Simulation summary

## AgAu3TeSe (space group Cm)
r2SCAN+D3(BJ) results
calculated E_gap: 0.20 eV

## V₂Co₃ (space group I4/mmm), 8 GPa
r2SCAN results
calculated E_gap: 0.00 eV

## GaAlNP (space group P3m1), 4.5 GPa
HSE06 results
calculated E_gap: 0.00 eV

## LiSb₃O₄Cl₂ (space group Amm2), under biaxial strain of +1% in the (100) plane
r2SCAN+rVV10 results
calculated E_gap: 2.33 eV

## Ag₂CuRu (space group P4mm)
SCAN+rVV10 results
calculated E_gap: 0.00 eV

## LiGaSe₂ (space group P4̄m2)
HSE06 results
calculated E_gap: 2.32 eV
measured: LiGaSe2 (Pna21): band gap 3.57 eV

## SrCaNBr (space group R3̄m), lattice parameters set to SrCaNI values
SCAN+rVV10 results
calculated E_gap: 2.27 eV

## NiSi₂ (space group Pnnm), lattice parameters set to PtSi₂ values
LDA results
calculated E_gap: 0.00 eV

## Hg4SSe2Te (space group Pmm2), on the lattice of Cd4SSe2Te
r2SCAN+rVV10 results
calculated E_gap: 0.00 eV

## CsO₃Cl (space group R3m), lattice parameters set to CsO₃Br values
TASK results
calculated E_gap: 6.87 eV

## Sc₂C (space group P6₃/mmc)
r2SCAN results
calculated E_gap: 0.00 eV

## RbKNa2S2 (space group P4mm)
DSH results
calculated E_gap: 4.71 eV